[vdW-DF2] La2Rh2Pd(100) slab (Immm, No. 71), 4.6 Å thick film (remark: doubtful: it includes the strain energy of another functional's geometry): surface energy = 0.84 J/m²
[DFT (PBEsol)] Hf2As(10-10) slab (P-62m, No. 189), 6.2 Å thick film: surface energy = 1.68 J/m²
[PET-OMat-S (machine-learned potential)] Li6UO6(10-11) slab (R-3m, No. 166), 10.3 Å thick film: surface energy = 0.45 J/m²
[DFT (PBEsol)] Ni3Si4(11-20) slab (R-3m, No. 166), 9.0 Å thick film: surface energy = 1.85 J/m²
[MACE-MPA-0 (machine-learned potential)] Ba2Mg2ScBi4(001) slab (C2/m, No. 12), 21.6 Å thick film: surface energy = 0.33 J/m²
[HSE12s] Y3Au4Ga2(010) slab (C2/m, No. 12), 9.0 Å thick film (remark: doubtful: it includes the strain energy of another functional's geometry): surface energy = 1.38 J/m²
[PET-OMat-S (machine-learned potential)] MgZnS2 (Pnma), (001) surface, 13.7 Å film: surface energy = 0.43 J/m²
[DFT (r2SCAN)] TiAuCuIn (F-43m), (110) surface, 4.5 Å film: surface energy = 1.13 J/m²
[DFT (LDA)] RhPd3(100) slab (I4/mmm, No. 139), 3.9 Å thick film (remark: doubtful: it includes the strain energy of another functional's geometry): surface energy = 2.41 J/m²
[PET-MAD-S 1.6+D3(BJ) (machine-learned potential)] Mg2ZnS2Se(100) slab (Cmc21, No. 36), 11.9 Å thick film: surface energy = 0.77 J/m²
[DFT (r2SCAN)] NaCuZrTe3(001) slab (Pnma, No. 62), 10.8 Å thick film: surface energy = 0.29 J/m²
[DFT (r2SCAN)] GdSeO3Cl(010) slab (Pnma, No. 62), 7.0 Å thick film: surface energy = 0.42 J/m²